A Ga atom (neighbours O at 1.85 and 1.88 Å; H at 1.71 Å; nearest metal Ga at 3.01 Å; 1.71 Å from the defect) with the most spin in its sphere at an O vacancy holding one H (charge 0; as H on metal; the missing O was bonded to 3 Ga; nearest metals Ga at 1.9 Å, Ga at 2.2 Å, Ga at 2.3 Å, Ga at 3.0 Å and Ga at 3.5 Å) in glassy Ga2O3 was studied in r²SCAN (remark: a learned potential made the glass; this form is never the stable one in HSE06), where its net s spin on the atom (in its PAW sphere) equals 0.213 electrons, its net p spin on the atom (in its PAW sphere) equals 0.128 electrons and its net d spin on the atom (in its PAW sphere) equals 0.001 electrons.
Within r²SCAN, a Zn atom (neighbours O at 1.90, 1.93, 1.95 and 2.36 Å; H at 1.74 Å; nearest metal Ga at 2.96 Å; 1.74 Å from the defect) at an O vacancy holding two H (charge +1; as two H on metals; the missing O was bonded to 2 Ga and 1 Zn; nearest metals Ga at 1.8 Å, Ga at 2.2 Å, Zn at 2.3 Å, Ga at 2.9 Å and Ga at 3.2 Å) in amorphous Ga-Zn mixed oxide with a molar Ga-to-Zn ratio of 5:1 (remark: a learned potential made the glass; the structure isn't a minimum in HSE06; this form is never the stable one in HSE06) is found to have a net s spin on the atom (in its PAW sphere) of -0.008 electrons, a net p spin on the atom (in its PAW sphere) of 0.024 electrons and a net d spin on the atom (in its PAW sphere) of 0.071 electrons.